Computed values

| Compound | Space group | System | Method | Remark | Substitution energy E_sub [eV] |
|---|---|---|---|---|---|
| InGa2B2P5 | #160 | Ge-on-P substitution (site 5 of 5), 1/15 substitution | r²SCAN+SOC | doubtful: it includes the strain energy of another functional's geometry | 1.55 |
| Yb3Si5 | #157 | Zn-on-Si substitution (3-fold site), 1/15 substitution | HSE06 | doubtful: it includes the strain energy of another functional's geometry | 0.90 |